crystal & space group & system & experiment & theory & calculated VBM–CBM gap [eV] \\
\hline
CaMgZn2Al & I-4m2, No. 119 & - & - & r2SCAN+D3(BJ)-ATM & 0.0 \\
H4NF & P-43m, No. 215 & +4.5% shear strain between [110] and [001] & - & DFT (LDA) & 7.1 \\
CsCl3 & R-3m & - & - & DD-r2SCANH & 6.5 \\
Ru4NiPt3P4 & P-43m, No. 215 & - & - & HSEsol & 0.0 \\
indium(III) nitride & F-43m, No. 216 & +1% uniaxial strain along [110] & unstrained InN (zincblende, F-43m): band gap 0.61 eV (direct) & DFT-r2SCAN & 0.0 \\
WTiSi3C5 & P3m1 & -2.4% uniaxial strain along [11-20], other dimensions held & - & DFT-HSE06 & 0.0 \\
Sr2CdI6 & P-31m & at 1.5 GPa & - & rev-vdW-DF2 & 2.2 \\
SrMg5N2Sb2 & I4/mmm, No. 139 & - & - & DFT-HSE06 & 0.8 \\
Ba3P2O2Se6 & P-3m1, No. 164 & +1.5% biaxial strain in the (0001) plane & - & DD-RSH-CAM+SOC & 2.7 \\
FeRhPt4 & Amm2 & on the lattice of FeRhNi4 & - & DFT-HSE06 & 0.0 \\
Ti3Fe & Immm, No. 71 & - & - & r2SCAN+rVV10 & 0.0 \\
LiZrIrNi & F-43m, No. 216 & - & - & DFT-HSE06 & 0.0 \\
w-BN & P63mc & +2.25% shear strain between [1-100] and [11-20] & unstrained BN (phase not stated): band gap 6.4 eV (300 K, indirect) & HISS & 7.2 \\
OsGa3 & P4_2/mnm, No. 136 & -1.2% biaxial strain in the (001) plane & - & DFT-HSE06 & 1.2 \\
TaRh & P4/mmm & - & TaRh (phase not stated): band gap 0 eV (a metal, no gap) & HSE12 & 0.0 \\
KLaSTe & R3m, No. 160 & - & - & DD-PBE0 & 2.7 \\
SiGe5 & P-4m2 & - & - & r2SCAN+rVV10 & 0.5 \\
Y6NbO12 & R-3 & - & - & DFT-HSE06 & 0.0 \\
Ag2HgGeTe4 & I-42m, No. 121 & +1% biaxial strain in the (100) plane & - & DFT-HSE06 & 0.2 \\
Hg3PtSn8 & Pm-3m & - & - & MS1 & 0.0 \\
La2Pd2GeAs & P-6m2, No. 187 & at 2 GPa & - & vdW-DF-cx & 0.0 \\
TaRh3 & P6_3/mmc, No. 194 & - & - & WC & 0.0 \\
Y2ZnIn & P4/mmm, No. 123 & - & - & DFT-PBEsol & 0.0 \\
lead zirconium oxide & P2_1/m, No. 11 & at 12 GPa & - & DFT-r2SCAN & 3.2 \\
Pb2CdS2Se & Cm, No. 8 & +2% biaxial strain in the (001) plane & - & LC-ωPBE+SOC & 4.8 \\
GaAlB2N4 & Cm & -0.8% biaxial strain in the (100) plane & - & DFT-HSE06 & 5.2 \\
CaN2Cl2 & C2/m, No. 12 & +1.6% biaxial strain in the (001) plane & - & HSE06+D3 & 7.2 \\
Cu2HgGeS2Te2 & C2, No. 5 & - & - & DFT-HSE06 & 0.7 \\
In3Al2P2Sb3 & R3m, No. 160 & +3% uniaxial strain along [1-100] & - & DFT-r2SCAN & 0.0 \\
Sr2Zn2O2SeTe & P3m1, No. 156 & on the lattice of Ba2Zn2O2SeTe & - & DFT-HSE06 & 1.7 \\
AlB2-type yttrium diboride & - & - & band gap 0 eV (metallic, no gap) & MS0 & 0.0 \\
ScCuSnS3 & P2_1/m, No. 11 & - & - & DFT-HSE06 & 1.6 \\